DFT results

At the DFT-LDA level, the Ba2Sn3O8 (110) surface (space group C2/m) (17.1 Å film) (remark: doubtful: it includes the strain energy of another functional's geometry) shows a surface energy σ of 0.96 J m-2. According to BEEF-vdW, the Sc5Pd4Al (110) surface (space group P4/mmm) (9.3 Å film) (remark: doubtful: it includes the strain energy of another functional's geometry) has a surface energy σ of 1.25 J m-2. According to DFT-LDA, the ScCrAs2 (11-20) surface (space group R-3m) (5.6 Å film) (remark: doubtful: it includes the strain energy of another functional's geometry) has a surface energy σ of 1.69 J m-2. According to DFT-LDA, the Li2SrAsH (100) surface (space group Cmcm) (8.4 Å film) (remark: doubtful: it includes the strain energy of another functional's geometry) has a surface energy σ of 0.77 J m-2. According to HSE06 hybrid DFT, the (010) surface of Ba2PdPH (space group P21/m) (6.6 Å film) has a surface energy σ of 0.55 J m-2. At the DFT (PBEsol) level, the (001) surface of V2Pd5 (space group C2/c) (10.4 Å film) shows a surface energy σ of 2.16 J m-2. At the AM05 level, the (0001) surface of ScVO3 (space group R-3) (9.3 Å film) (remark: doubtful: it includes the strain energy of another functional's geometry) shows a surface energy σ of 1.08 J m-2. According to Stillinger-Weber (force field), the Cd2HgS2Te (100) surface (space group Imm2) (12.9 Å film) has a surface energy σ of 0.70 J m-2. According to r2SCAN meta-GGA, the double perovskite Sr2FeReO6 (100) surface (space group I4/m) (5.5 Å film) has a surface energy σ of 1.10 J m-2. At the SCAN+rVV10 level, the (001) surface of ScNbGe (space group P4/nmm) (14.8 Å film) (remark: doubtful: it includes the strain energy of another functional's geometry) shows a surface energy σ of 1.28 J m-2. At the r2SCAN meta-GGA level, the Ti4AgZn (110) surface (space group P4/mmm) (4.2 Å film) shows a surface energy σ of 1.92 J m-2. According to HSE06 hybrid DFT, the (001) surface of Zr4NbC4 (space group I4/m) (7.0 Å film) (remark: doubtful: it includes the strain energy of another functional's geometry) has a surface energy σ of 1.74 J m-2. At the OFR2 level, the V5MoMn4 (101) surface (space group P4/mmm) (11.3 Å film) (remark: doubtful: it includes the strain energy of another functional's geometry) shows a surface energy σ of 3.51 J m-2. According to DFT-LDA, the (11-20) surface of Ba2NiCu (space group R3m) (8.6 Å film) (remark: doubtful: it includes the strain energy of another functional's geometry) has a surface energy σ of 0.87 J m-2. According to r2SCAN meta-GGA, the (100) surface of LaCoBN (space group P4/nmm) (16.6 Å film) has a surface energy σ of 1.91 J m-2. According to PBEsol+D3(BJ), the BiBO3 (001) surface (space group P21/c) (7.9 Å film) (remark: doubtful: it includes the strain energy of another functional's geometry) has a surface energy σ of 0.93 J m-2. According to HSEsol, the BiF2Cl (001) surface (space group Cmcm) (7.2 Å film) (remark: doubtful: it includes the strain energy of another functional's geometry) has a surface energy σ of 0.27 J m-2. According to DFT (PBEsol), the HfVAu4 (110) surface (space group P4/mmm) (9.8 Å film) has a surface energy σ of 1.30 J m-2. At the r2SCAN meta-GGA level, the BeCd2O3 (110) surface (space group Cmc21) (10.0 Å film) shows a surface energy σ of 1.91 J m-2. At the MACE-MPA-0 (machine-learned potential) level, the VTaNbC3 (110) surface (space group I4mm) (4.4 Å film) shows a surface energy σ of 1.78 J m-2. According to HSE12s, the YbBr2 (001) surface (space group Pbcn) (10.8 Å film) (remark: doubtful: it includes the strain energy of another functional's geometry) has a surface energy σ of 0.26 J m-2. At the vdW-DF level, the Ir2Rh (0001) surface (space group P-3m1) (6.6 Å film) shows a surface energy σ of 2.47 J m-2. According to r2SCAN meta-GGA, the (010) surface of Ag2GeS3 (space group Imm2) (11.6 Å film) has a surface energy σ of 0.23 J m-2. At the SOGGA level, the (100) surface of SrCuSeF (space group P4/nmm) (8.0 Å film) (remark: doubtful: it includes the strain energy of another functional's geometry) shows a surface energy σ of 0.55 J m-2.